Compound & Space group & System & Method & VBM depth below vacuum [eV] \\
\hline
Mg3 S2 Se1(01-12) surface & P-3m1 & - & r²SCAN & 5.21 \\
bismuth tantalum oxide (Bi3TaO7) & P-1 & (001)-oriented surface & r2SCAN+rVV10 & 6.01 \\
Cd2MnTe3 & P3m1 & (11-20) surface & r2SCAN+rVV10 & 5.61 \\
rubidium manganese oxide (Rb2Mn3O4) & Ibam & (001)-oriented surface & r²SCAN & 1.37 \\